Calculated properties

Si(100)-2×1 saturated with one OH and one H per dimer (OH groups aligned on one side of the row), band of the antisymmetric deformation of CH3 bonded to N (mixed with the antisymmetric deformation of CH3 bonded to C; the lower in wavenumber of 2 such; 3 modes per cell) at the reacting site after the step O-H* + Hf(NEtMe)4 → O-Hf(NEtMe)3* + HNEtMe, simulation cell of 1.2 nm² / r²SCAN+rVV10 (remark: not checked against measurements; this method's intensities are noisy on Si and Ge, and weak ones by twofold or more; the product may have lower forms) / IR band intensity per simulation cell (electric field along the surface normal): 4.7 km/mol
OH-terminated α-cristobalite SiO2(101) with 4.9 single Si-OH groups per nm², band of the antisymmetric deformation of CH3 bonded to N (8 modes per cell) at the reacting site after the step O-H* + HfCp(NMe2)3 → O-Hf(C5H5)(NMe2)2* + HNMe2, simulation cell of 1.6 nm² / r²SCAN+rVV10 (remark: not checked against measurements; the product may have lower forms) / IR band intensity per simulation cell (electric field along the surface normal): 19 km/mol